Computed values

The point defect Hf(Mo) (site 3 of 3) in Mo5Ta6W (C2/m) (1 in 10) was studied in PBEsol, where its substitution energy equals 0.94 eV.
Within r²SCAN+rVV10, the point defect Fe(Si) in HfPtSi (Pnma) (1 in 8) is found to have a substitution energy of 2.49 eV.
The point defect Lu(Ba) (site 2 of 2) in Ba4NiO8Sb (P2/m) (1 in 8) was studied in r2SCAN, where its substitution energy equals -1.39 eV.
Within optB86b-vdW, the point defect Bi(Ge) (site 1 of 2) in Ag4CdGe2S7 (Cc) (1 in 4) (remark: doubtful: it includes the strain energy of another functional's geometry) is found to have a substitution energy of 1.05 eV.
Within r2SCAN, the point defect S(O) in Hf3OZr (Pm-3m) (1 in 8) (remark: doubtful) is found to have a substitution energy of 2.90 eV.
Within PBEsol, the point defect Pb(Sn) in CuSn2 (Fm-3m) (1 in 16) is found to have a substitution energy of 0.30 eV.
Within r2SCAN, the point defect Al(Zn) (site 2 of 2) in Cd2Te3Zn (P1) (1 in 4) is found to have a substitution energy of 1.11 eV.
The point defect Mg(Be) in BeCdSe2 (I-42d) (1 in 8) was studied in HSE06 (remark: doubtful: it includes the strain energy of another functional's geometry), where its substitution energy equals -0.82 eV.
Within PBEsol, Nb-site vanadium in NbSi (P213) (1 in 16) is found to have a substitution energy of 0.26 eV.
Within r²SCAN+rVV10, the point defect Fe(Co) in AlCo2U2 (P4/mbm) (1 in 12) is found to have a substitution energy of 0.27 eV.
Within r²SCAN+SOC, Ca substituting for Au in Nb3Au (Pm-3n) (1 in 8) is found to have a substitution energy of 3.70 eV.
Within LDA, Sb substituting for Ge (site 5 of 8) in Sn3Si5Ge8 (R3m) (1 in 24) (remark: doubtful: it includes the strain energy of another functional's geometry) is found to have a substitution energy of 0.72 eV.
The point defect Ni(Pt) (next to 6 Pt and 6 Sc) in Pt2Sc (Fddd) (1 in 16) was studied in MACE-MPA-0 (machine-learned potential), where its substitution energy equals 1.13 eV.
Fe substituting for Ru in V5RuGe2 (P-4m2) (1 in 4) was studied in r²SCAN+rVV10, where its substitution energy equals 1.15 eV.
Within PBEsol, the point defect Cl(S) in cobalt sulfarsenide (CoAsS) (Pmn21) (1 in 8) is found to have a substitution energy of 1.05 eV.
Within HSE06, the point defect Cr(W) in O6V2W (P42/mnm) (1 in 4) is found to have a substitution energy of 1.10 eV.